Calculated properties

| Formula | Symmetry | Case | Theory | Result |
|---|---|---|---|---|
| ZrRh36Sn23 | No. 146 | - | r2SCAN | compression modulus 161 GPa |
| MnCoAl5 | No. 63 | (110) surface | r2SCAN | surface energy 1.57 J m-2 |
| BaMg2Si2O7 | No. 63 | - | r2SCAN | net magnetic moment μ 0.00 μB per atom |
| Zn32O16TeSe15 | No. 82 | - | r²SCANh | calculated E_gap 1.65 eV |